Crystal, Case, Method, Remark, Si–O distance (attacked atom to leaving atom) [Å], Distance between the attacked Si and the O of the molecule [Å], Separation between the incoming molecule's O and the transferred H [Å], Distance between the leaving O and the transferred H [Å]
p-OSG (SiCOH) with 2 CH3 per 3 Si (cell composition Si27C18O45H54), "reaction Si-O + H2O → Si-OH + H-O of one molecule with one Si-O bond, at one 1.63 Å bond picked for a low product, with the attacked Si bonded to 3 O and 1 C, and the leaving O to 2 Si at an angle of 160° to the bond, in the product", r2SCAN+rVV10, the glass is a bond-switching model, 4.17, 1.64, 1.77, 0.98